First-principles data

At the PBEsol at r²SCAN's lattice level, the V(La)–Al(La) center in hexagonal La2O3 (charge -3, C1 but nearly Cs symmetry) shows an average distance between the defect Al atom and 4 neighboring O atoms of 1.815 Å.